Calculated properties

monoclinic HfO₂, complex of Hf-site La and Hf-site La (LaHf–LaHf), charge -1, spin 1/2, about C1 symmetry, nucleus: La with 7 O at 2.20 to 2.54 Å, part of the defect, 2.54 Å from the atom with the most spin | r2SCAN on HSE06 geometries (remark: this charge is never the stable one) | spin-up minus spin-down electron count in the atom's Voronoi cell: 0.004 electrons